First-principles data

Compound & Case & Functional & Remark & Result \\
\hline
isolated neutral Cr–Zr diatomic system & lowest-energy state found, with respect to the isolated atoms & scalar-relativistic ωB97M-V & not checked against measurements & interaction potential at an internuclear distance of 2 Å -0.422 eV \\
isolated neutral Sr–Ba diatomic system & lowest-energy state found, with respect to the isolated atoms & scalar-relativistic Hartree-Fock & not checked against measurements & interaction potential at an internuclear distance of 0.35 Å 8234.2 eV; interaction potential at an internuclear distance of 0.4 Å 5640.6 eV; interaction potential at an internuclear distance of 0.45 Å 4039.9 eV; interaction potential at an internuclear distance of 0.5 Å 3005.1 eV; interaction potential at an internuclear distance of 0.6 Å 1750.6 eV; interaction potential at an internuclear distance of 0.7 Å 1037.9 eV \\
neutral Cr atom interacting with a second neutral Cr atom in vacuum & lowest-energy state found, with respect to the isolated atoms & scalar-relativistic CCSD(T) & not checked against measurements; less sure, as one determinant describes the pair poorly & interaction potential at an internuclear distance of 1.2 Å 12.09 eV; interaction potential at an internuclear distance of 1.3 Å 5.039 eV; interaction potential at an internuclear distance of 1.4 Å 2.008 eV \\
isolated neutral Na–Ar diatomic system & lowest-energy state found, with respect to the isolated atoms & scalar-relativistic CCSD(T) & not checked against measurements & interaction potential at an internuclear distance of 1.5 Å 10.33 eV; interaction potential at an internuclear distance of 1.6 Å 7.055 eV; interaction potential at an internuclear distance of 1.8 Å 3.280 eV; interaction potential at an internuclear distance of 2 Å 1.556 eV; interaction potential at an internuclear distance of 2.2 Å 0.775 eV; interaction potential at an internuclear distance of 2.4 Å 0.418 eV \\